When a vacuum-separated Hf<sub>0.5</sub>Zr<sub>0.5</sub>O<sub>2</sub> (101) slab containing 6 cation planes and constructed from the tetragonal structure (space group P42/nmc) (indexed on a 3.6 × 3.6 × 5.2 Å cell, Hf and Zr in alternate planes, bare, doped with 1 Si for Hf per 45 Å² cell, dopants in the outermost cation layer) is calculated with LDA on r2SCAN+rVV10 geometries (remark: not checked against measurements; the doped film is only metastable), the solution energy (taking up α-cristobalite and giving off monoclinic HfO2) is 0.564 eV per Si and the change on doping in the vacuum-level step (face near the dopants minus far face) is 0.09 eV.